Simulation summary

| crystal | space group | method | result |
|---|---|---|---|
| GeVTe3 | P-1, no. 2 | r2SCAN+rVV10 | stiffness coefficient c24 0.5 GPa; stiffness coefficient c25 -4.9 GPa; stiffness coefficient c26 1.0 GPa; stiffness coefficient c34 0.4 GPa; stiffness coefficient c35 -0.1 GPa; stiffness coefficient c36 3.2 GPa |
| arsenic triselenide (As2Se3) | C2/m, no. 12 | r2SCAN+rVV10 | stiffness coefficient c11 38.2 GPa; stiffness coefficient c12 9.9 GPa; stiffness coefficient c13 10.1 GPa; stiffness coefficient c22 112 GPa; stiffness coefficient c23 25.9 GPa; stiffness coefficient c33 46.9 GPa |
| ScMgZr2N | P4/mmm, no. 123 | DFT-r2SCAN | stiffness coefficient c11 248 GPa; stiffness coefficient c12 75.0 GPa; stiffness coefficient c13 61.1 GPa; stiffness coefficient c33 201 GPa; stiffness coefficient c44 86.8 GPa; stiffness coefficient c66 75.4 GPa |
| La2GeAs | Cmcm, no. 63 | r2SCAN+rVV10 | stiffness coefficient c11 129 GPa; stiffness coefficient c12 42.7 GPa; stiffness coefficient c13 58.9 GPa; stiffness coefficient c22 115 GPa; stiffness coefficient c23 28.3 GPa; stiffness coefficient c33 119 GPa |
| AgMnOTe | P4/nmm, no. 129 | DFT-r2SCAN | stiffness coefficient c11 154 GPa; stiffness coefficient c12 95.5 GPa; stiffness coefficient c13 35.1 GPa; stiffness coefficient c33 63.6 GPa; stiffness coefficient c44 8.6 GPa; stiffness coefficient c66 65.1 GPa |
| TiFeSi | P-62m, no. 189 | DFT-r2SCAN | stiffness coefficient c11 292 GPa; stiffness coefficient c12 74.3 GPa; stiffness coefficient c13 126 GPa; stiffness coefficient c33 200 GPa; stiffness coefficient c44 149 GPa |
| CaY2Au3In3 | Amm2, no. 38 | DFT-r2SCAN | stiffness coefficient c11 94.4 GPa; stiffness coefficient c12 69.3 GPa; stiffness coefficient c13 66.6 GPa; stiffness coefficient c22 139 GPa; stiffness coefficient c23 53.1 GPa; stiffness coefficient c33 138 GPa |
| LaScCu2Si2 | P-3m1, no. 164 | DFT-r2SCAN | stiffness coefficient c11 213 GPa; stiffness coefficient c12 54.5 GPa; stiffness coefficient c13 63.9 GPa; stiffness coefficient c33 131 GPa; stiffness coefficient c44 65.5 GPa; stiffness coefficient c14 14.3 GPa |